Simulation summary

## MgPb3S3Se (space group Cm)
DFT (PBEsol) results
calculated band gap: 0.61 eV

## NpLi₂Na₂O₅ (space group Cm, no. 8), (010) slab, 6.7-Å-thick slab
HSE12s results
electron affinity: 1.68 eV

## Pb₁₀S₉Se (space group C2/m, no. 12), Vac_S⁰ (site 3 of 5), 40-atom supercell
B3PW91 results
calculated widest gap near the Fermi level: 0.957 eV
calculated gap between filled and empty levels: 0.957 eV

## Au6AgIn3 (space group P21/m), neutral In vacancy (next to 1 Ag and 8 Au), 40-atom cell, from the pure elements
DFT (PBEsol) results
formation energy: 1.49 eV

## HgGeSe (space group P3m1), Cd substituting for Hg, 1 in 9
HSE06 hybrid DFT results
remark: doubtful: it includes the strain energy of another functional's geometry
substitution energy: 0.09 eV

## Ge₃Si₁₃ (space group P1, no. 1), C_Ge (site 1 of 2), 1-in-6 replacement
HSEsol results
calculated widest gap near the Fermi level: 0.962 eV
calculated gap between filled and empty levels: 0.962 eV

## ScHfIr2 (space group I4/mmm)
HSEsol+SOC results
density of states within about 0.2 eV of the Fermi level: 0.283 states/eV per atom
mean Fermi velocity: 7.122 10⁵ m/s

## CrV₈ (space group I4/mmm, no. 139)
DFT-LDA results
density of states within about 0.2 eV of the Fermi level: 1.605 states/eV per atom

## AlZnCa₆ (space group I4/mmm, no. 139), (100) slab, 5.3-Å-thick slab
r2SCAN meta-GGA results
remark: doubtful
density of states within about 0.2 eV of the Fermi level: 0.821 states/eV per atom

## SrTe₂ (space group Pnma, no. 62)
DD-RSH-CAM results
calculated widest gap near the Fermi level: 0.943 eV
calculated gap between filled and empty levels: 0.943 eV

## Ni₂Ti (space group P6₃/mmc, no. 194)
DFT-LDA results
calculated band gap: 0.00 eV

## GaCu₃La₂Ge₄ (space group P4̄m2, no. 115), Pb_Ge (site 1 of 3), 1-in-16 replacement
PET-MAD-S 1.6 (machine-learned potential) results
substitution energy: 0.86 eV

## Sn₃Zr₅ (space group P6₃/mcm, no. 193), Sb_Sn, 1-in-12 replacement
DFT (PBEsol) results
density of states within about 0.4 eV of the Fermi level: 0.664 states/eV per atom

## BeP₂ (space group C2/c, no. 15), Pb_P (site 1 of 5), 1-in-16 replacement
HSE12s results
remark: doubtful
net spin moment of the cell: 0.000 μB
largest spin moment on one atom: 0.000 μB

## Rh4NiIn5 (space group P4/mmm), (110) surface, 8.8 Å film
HSEsol results
density of states within about 0.2 eV of the Fermi level: 0.424 states/eV per atom

## Mg2Ru2P (space group P4/mbm), (100) surface, 6.0 Å film
r2SCAN+SOC results
remark: doubtful
density of states within about 0.2 eV of the Fermi level: 0.465 states/eV per atom

## tetragonal BaO2 (space group I4/mmm), Zr substituting for Ba, 1 in 16
r2SCAN meta-GGA results
lattice constant a: 3.809 Å
lattice constant c: 6.834 Å
change in volume per atom: -0.373 %

## Ba₈S₇O (space group P3̄m1, no. 164)
DFT (PBEsol) results
volume: 29.7 Å³/atom

## PdRaO₂ (space group Cmcm, no. 63), Vac_Pd⁰, 32-atom cell, chemical potentials of the pure elements
SCAN results
remark: doubtful: it includes the strain energy of another functional's geometry
formation energy: 1.31 eV

## AlB2-type VB2 (space group P6/mmm), (10-11) surface, 15.6 Å film
r2SCAN+D3(BJ)-ATM results
work function: 4.69 eV
measured: VB2 (P6/mmm): work function 4.03 eV (298 K)

## MoYO₃ (space group Pnma, no. 62), (100) slab, 8.8-Å-thick slab
HSE06 hybrid DFT results
remark: not the ground state
largest spin moment on one atom: 1.899 μB

## AgLa₃Mg₂ (space group P4/mmm, no. 123)
DFT (PBEsol) results
formation energy: -0.14 eV/atom

## B1 NbC, B_C, 1-in-16 replacement
DFT (PBEsol) results
density of states within about 0.4 eV of the Fermi level: 0.363 states/eV per atom

## Pt₈Ir (space group I4/mmm, no. 139), (001) slab, 7.8-Å-thick slab
PET-MAD-S 1.6 (machine-learned potential) results
surface energy: 2.01 J/m2

## SnAu₉Ca₂ (space group C2/m, no. 12), Cd_Au (6-fold site), 1-in-27 replacement
r2SCAN meta-GGA results
remark: doubtful: the cells may differ in a second way, such as a distortion that only some of them made, so their differences needn't come from the stated change
density of states within about 0.4 eV of the Fermi level: 0.341 states/eV per atom

## MgY3Ni8 (space group Cm), neutral Y vacancy (next to 3 Mg, 12 Ni and 1 Y), 36-atom cell, from the pure elements
DFT (PBEsol) results
remark: doubtful: it relaxed to a cell whose proportions differ from the given one's by over 8%
formation energy: 2.48 eV

## cubic CaSiO₃ perovskite, W_Si, 1-in-8 replacement
DFT (PBEsol) results
net spin moment of the cell: 2 μB

## Ga₂Pt₉Cr (space group P4/mmm, no. 123), Cd_Ga, 1-in-8 replacement
r2SCAN meta-GGA results
lattice constant a: 3.919 Å
lattice constant c: 11.71 Å
mean distance from the doped site to its 12 nearest neighbours: 2.822 Å
change in volume per atom: 0.638 %

## CdI2-type TiTe₂, 2D slab, 3-layer
r2SCAN+D3(BJ) results
cleavage energy: 0.45 J/m2

## Al₄Ni₃Pt (space group I4/mmm, no. 139)
PET-OMat-S (machine-learned potential) results
lowest optical phonon at the zone centre (negative if imaginary): 88.60 cm⁻¹

## MoRuGe, (11-20) film, about 8 Å thick (on the ordered crystal's own axes), with Pd for the outermost Ru
HSEsol results
calculated band gap: 0.00 eV

## AgNi₂Si (space group P4/mmm, no. 123), (110) slab, 3.9-Å-thick slab
SevenNet-l3i5 (machine-learned potential) results
surface energy: 1.20 J/m2